Calculated properties

With GGA-PBE, we obtain for Zn incorporated on the Al sublattice (Zn$_{Al}$) in Sc$_2$AlN$_3$ [No. 11] (1 in 4) a computed largest eigenvalue gap in the neighborhood of the Fermi level of 0.527 eV and a computed E$_{gap}$ (HOMO-LUMO) of 0.000 eV.
Calculations on Ti incorporated on the Sc sublattice (Ti$_{Sc}$) in YScInN$_3$ [No. 156] (1 in 4) with GGA-PBE yield a computed largest eigenvalue gap in the neighborhood of the Fermi level of 0.886 eV and a computed E$_{gap}$ (HOMO-LUMO) of 0.000 eV.
Calculations on Cl incorporated on the O sublattice (Cl$_{O}$) in tetragonal scheelite bismuth vanadate (12.5% Cl) with PBE0 (remark: doubtful) yield a computed largest eigenvalue gap in the neighborhood of the Fermi level of 3.654 eV.
Calculations on Mg$_3$Cd$_3$S$_4$Se$_2$ [No. 8] with HSE06@PBE yield a computed largest eigenvalue gap in the neighborhood of the Fermi level of 1.409 eV and a computed E$_{gap}$ (HOMO-LUMO) of 1.409 eV.